At the r²SCAN level, HfFe2P2 (P-3m1, #164) shows a density of states at the Fermi level of 0.56 per eV per atom.
At the r²SCAN level, SmCo9Si4 (I4/mcm, #140) shows an interband part of Im ε(ω) at a photon energy of 0.5 eV of 83, an interband part of Im ε(ω) at a photon energy of 0.75 eV of 70, an interband part of Im ε(ω) at a photon energy of 1 eV of 39, an interband part of Im ε(ω) at a photon energy of 1.25 eV of 31, an interband part of Im ε(ω) at a photon energy of 1.5 eV of 27 and an interband part of Im ε(ω) at a photon energy of 2 eV of 19.
At the r²SCAN level, Cu3Sn4O12 (Im-3, #204) shows an interband part of Im ε(ω) at a photon energy of 3 eV of 2.6 and an interband part of Im ε(ω) at a photon energy of 5 eV of 2.5.
At the r²SCAN shifted to the HSE06 gap level, MgThUO6 (P-31c) shows an ordinary refractive index at 589 nm of 2.08 and a refractive index n in the crystallographic c direction at λ = 589 nm of 2.04.